Calculated properties

AgCuScAlS₄ in I-4, No. 82 by PET-OMAD-S (machine-learned potential) => V/N 20.4 A^3/atom
SrThF₆ in Fm-3m, No. 225 by r2SCAN+SOC => V/N 25.2 A^3/atom